Calculated properties

r²SCAN+rVV10 gives the etch step (*Ge)(*Si)SiF2 + F(g) → (*Si)SiF3 + *Ge• (F• breaking the Si-Ge back bond, from the Si side; once the site has reacted with 1 F2; Ge in place of one of the site's Si neighbours) on Si(100)-(2×1), with one F on each dimer atom (1.18 nm² cell) (remark: this method missed its lab check on barriers; no saddle was found; semilocal DFT tends to lower or remove radicals' barriers; the path was followed in a higher electronic state) an activation barrier (from the start of the path) of 0.00 eV.